DFT results

| Formula | Symmetry | Case | Method | Remark | Result |
|---|---|---|---|---|---|
| the reaction RuCl4* + AlH2* → AlH2Cl* + RuCl3* on Ru(0001) | - | - | r2SCAN+rVV10//rev-vdW-DF2 | the same calculation in rev-vdW-DF2 missed its lab check; further bonds break past the saddle | activation barrier from reactants adsorbed at infinite separation 0.45 eV |
| otherwise bare GaN(10-10) | - | reaction H* + H* → H2(g) (recombinative desorption) at two top atoms that surface each other across a trough (Ga-H and N-H), 1.32 nm² cell | transition-state theory on rev-vdW-DF2//r2SCAN+rVV10 | r2SCAN+rVV10 missed its lab check on barriers | log10 k (k in s⁻¹) at 700 °C 6.7; log10 k (k in s⁻¹) at 900 °C 7.8; log10 k (k in s⁻¹) at 1100 °C 8.6 |
| β-Si3N4 | P63/m | Al on Si's site next to C on N's site, charge 0, on the N site with 3 Si at 1.73 Å, atom: C with 1 N at 1.72 Å, 2 Si at 1.86 Å and 1 Al at 1.98 Å, part of the defect | r2SCAN | - | ground-state partial charge on carbon from Bader analysis -1.80 e |
| amorphous indium gallium oxide with an atomic In:Ga ratio of 2:1 | - | In atom (bonded to 5 O; to 6 O without the defect; 3.65 Å from the defect) at an O vacancy holding one H (charge +1; as H on metal; the missing O was bonded to 2 In and 1 Ga; nearest metals In at 2.0 Å, In at 2.1 Å, Ga at 2.8 Å, In at 3.1 Å and Ga at 3.2 Å) | r2SCAN | not checked against measurements; a learned potential made the glass; includes a lasting rearrangement of the glass; without the cell's charged background, about 0.2 eV higher per unit of positive charge; with the core hole its sign may differ | initial-state indium 1s core-electron binding energy minus its mean value in the film without defects -0.12 eV; initial-state In 1s core-level binding energy shift relative to the same atom in the defect-free structure 0.02 eV |
| InCl<sub>3</sub> on bare wurtzite-structured ZnO(10-10) | - | coverage 0.75 per nm², intact | r2SCAN+rVV10 | - | shortest Cl-Zn bond length between adsorbate and surface 2.38 Å; shortest In-O bond length between adsorbate and surface 2.15 Å; maximum change in In–Cl bond length upon adsorption 0.182 Å |
| the aqueous equilibrium [Cu(H2O)4]⁺ + NO3⁻ ⇌ [Cu(NO3)(H2O)3] + H2O | - | ligand, in any protonation state: nitrate | r2SCAN-D4/SMD//B3LYP-D4 with no outer waters | the same calculation in ωB97M-V/SMD missed its lab check; the method's mean absolute error on like measurements is 8.8 log units | log10 K<sub>assoc</sub> at T = 25 °C 2.3 |
| HfO<sub>2</sub> (hafnium oxide) | - | Hf PKA, monoclinic baddeleyite structure, axes a < b < c, β = 99°, bonded to 7 O, 192-atom cell at 0 K, kicked along [1 0.27 -0.19], 39° from pointing at a bonded neighbour, on a line that passes 0.9 Å from the O atom 4.3 Å ahead | r2SCAN molecular dynamics | may be off, as a trajectory didn't conserve energy well | peak displacement of the struck atom (10.9 eV recoil) 1.49 Å; peak displacement of the struck atom (11.9 eV recoil) 1.72 Å |
| intermediate in the gas-phase formation of CuH and AlH<sub>2</sub>I from CuI and AlH<sub>3</sub> via ligand exchange | - | singlet, with both the old and the new bonds | ωB97X-D3(BJ) | - | length of the Cu–I bond that is cleaved in the reaction 2.47 Å; Cu-I Mayer bond order (bond broken by the reaction) 0.69; length of the Al–H bond that is cleaved in the reaction 1.80 Å; Al-H Mayer bond order (bond broken by the reaction) 0.48; copper–hydrogen distance for the bond that the reaction forms 1.61 Å; Cu–H Mayer BO (bond made in the reaction) 0.49 |
| unsupported 5-cation-layer slab model of the brookite TiO<sub>2</sub> (210) surface | - | indexed on a 9.2 × 5.4 × 5.1 Å cell, bare | r2SCAN+rVV10 | not checked against measurements; the k-mesh can miss a band edge | electron affinity measured from the bulk E<sub>C</sub> to the mean of the two surface vacuum levels 4.82 eV |
| clean Al(111) surface | - | Cl atom (bonded to Ti; one of 2 alike) of intact adsorbed TiCl4, coverage 0.91 per nm² | r2SCAN ΔSCF on r2SCAN+rVV10 geometries | its lab check passed, but had no case like this | Cl 2p3/2 core-electron binding energy (CEBE) from E<sub>F</sub> on a scale anchored to one measured line 197.97 eV |
| gas-phase reaction Mn(acac)2 → Mn(acac) + acac | - | acac: acetylacetonato | PBE0-D3(BJ) | not checked against measurements | bond dissociation energy at 298 K (as an enthalpy) 431.8 kJ mol⁻¹; entropy change of the reaction at 298 K and 1 bar 204 J/(mol K) |
| OH-terminated amorphous Al<sub>2</sub>O<sub>3</sub> (7.2 OH nm⁻²) | - | reaction Ta(NMe2)5 → Ta(NMe2)4* + NMe2* (Ta(NMe2)5 = pentakis(dimethylamido)tantalum), 1.11 nm² cell, gas at 10 Pa | transition-state theory on HSE06-D3(BJ)//r2SCAN+rVV10 | r2SCAN+rVV10 missed its lab check on sticking probabilities; a higher saddle may lie on the way; a lower path may exist; crowded by its periodic images; includes a rearrangement of the surface; one patch of a glass that a learned potential made; other bonds change too; the slab has a lower form; with estimated vibrations | log k (base 10, k in s⁻¹) for the surface reaction from the adsorbed state at 250 °C -14.0 |
| bare TiN(100) | - | surface Ti atom (bonded to 5 N, and to Br of the adsorbate; 0.1 Å below the adsorbate-free surface's top heavy atom; one of 4 alike) beside intact adsorbed HfBr4, coverage 0.86 per nm² | r2SCAN ΔSCF on r2SCAN+rVV10 geometries | its lab check passed, but had no case like this | Ti 2p3/2 chemical shift referenced to the substrate's own Ti 2p3/2 line 0.03 eV; Ti 2p3/2 CLS in the initial-state approximation, relative to the substrate peak 0.09 eV; final-state relaxation term in BE(Ti 2p3/2) − BE(substrate Ti 2p3/2) -0.06 eV |
| product complex of the gas-phase protolysis Ir(acac)(CO)2 + H2O2 → Ir(OOH)(CO)2 + Hacac | - | singlet; Hacac: acetylacetone (enol), acac: acetylacetonate | r2SCAN-D4//ωB97X-D3(BJ) | not checked against measurements | enthalpy relative to the separated reactants at 298 K 20.4 kJ mol⁻¹ |
| SiPh(OMe)3 adsorbed on amorphous SiO2 with 4.1 Si-CH3 per nm² | - | coverage 0.69 per nm², intact | r2SCAN+rVV10 | one small patch, and a learned potential made the glass | total Bader charge summed over the adsorbate atoms, net of nuclear charge 0.03 e; vacuum level shift upon adsorption -0.02 eV |
| aqueous [SnCl2(OH)]⁻ | - | trigonal pyramidal, singlet | B3LYP-D4/C-PCM with no outer waters | - | max. harmonic vib. freq. 3778 cm-1 |
| a free-standing (111) film of 5 cation layers cut from polar orthorhombic (Pca21) ZrO2 | - | polar axis c, bare | r2SCAN+rVV10 | the same calculation in HSE06 missed its lab check; the k-mesh can miss a band edge | E<sub>vac</sub> − E<sub>VBM</sub>(bulk) at the positive polar surface 6.72 eV; IE from the bulk valence band edge (P⁻ face) 8.16 eV |
| amorphous phase of In-Ga-Zn-O with 2:1:1 cation stoichiometry | - | In atom (bonded to 6 O; 2.60 Å from the defect) at interstitial H (charge -1; as a hydroxyl; nearest metals In at 2.5 Å, Zn at 2.5 Å, In at 2.6 Å, In at 2.6 Å and Zn at 2.7 Å) | r2SCAN | such values missed their lab check, which had only other elements; a learned potential made the glass; metals trap two of the electrons, and in HSE06 such forms are almost never as stable as charge +1 | C_Q (e²qQ/h) of ¹¹⁵In -119 MHz; electric-field-gradient (EFG) asymmetry η 0.81 |
| AlI<sub>3</sub>(a) → AlI<sub>2</sub>(a) + I(a) on the Mo(111) facet | - | - | RPBE//rev-vdW-DF2 | this method puts whole depositions too far uphill | reaction energy E<sub>rxn</sub>, non-interacting separate adsorbates -0.59 eV |
| cleavage of SiF<sub>2</sub>N(CH<sub>3</sub>)<sub>2</sub>* into N(CH<sub>3</sub>)<sub>2</sub>* and SiF<sub>2</sub>* on δ-Ni<sub>2</sub>Si(100) terminated by Ni (axis convention b < a < c) | - | - | harmonic transition-state theory on RPBE//rev-vdW-DF2 | - | log10(k<sub>f</sub>/s⁻¹) at 200 °C 0.7; log10(k<sub>f</sub>/s⁻¹) at 300 °C 3.0; log10(k<sub>f</sub>/s⁻¹) at 400 °C 4.6 |
| an O vacancy with added H and F near the interface of amorphous HfO2 on amorphous In2O3 | - | 0.6 Å into the amorphous In2O3 from interface 1 | HSE06 | one site in one model; a lower structure may be missing; its depth differs with its charge; not checked against measurements | ΔE<sub>pass</sub> vs. gas-phase H<sub>2</sub> and F<sub>2</sub> molecules, negative if exothermic, E<sub>F</sub> at the mid-gap of a-In<sub>2</sub>O<sub>3</sub> -4.88 eV; passivation reaction energy (negative if exothermic) from HF (Fermi level at mid-gap of amorphous In2O3) -1.97 eV |
| Mn at the coincidence heterointerface of Rh(111) on Si-terminated 3C-SiC(111) | - | one solute atom per 0.75 nm², matched at 4:3 surface cells, rotated by 30°, SiC strained by 0.7% and 0.7% | r2SCAN | not checked against measurements; an idealized interface, with no sites tried inside the SiC; the conductor would break within itself first; includes a transfer of charge that parted faces wouldn't have | E<sub>seg</sub>^FS, solute from a bulk substitutional site in Rh to the SiC fracture surface (negative = binding) 0.74 eV |
| amorphous phase of In-Ga-Zn-O with 3:1:1 cation stoichiometry | - | Zn atom (bonded to 4 O; 3.94 Å from the defect) at an O vacancy holding one H (charge -1; as H on metal; the missing O was bonded to 2 In and 2 Zn; nearest metals Ga at 1.6 Å, In at 1.6 Å, Zn at 2.1 Å, Ga at 3.2 Å and Zn at 3.4 Å) | LAK on r2SCAN geometries | such values missed their lab check; a learned potential made the glass; it may ionize in a larger cell; metals trap two of the electrons, and in HSE06 such forms are almost never as stable as charge +1; the sign means little, as η is near 1 | ⁶⁷Zn quadrupolar coupling constant C_Q -12.7 MHz |
| H interstitial near the SiO<sub>2</sub>–Si(110) interface | - | 1.5 Å into the Si from interface 1, bonded to 2 Si at charge +1, bonded to 1 Si at charge -1 | TASK | one site in one model; its depth differs with its charge; the same calculation in HSE06 missed its lab check | +1/-1 trap level above the silicon valence band edge 0.86 eV |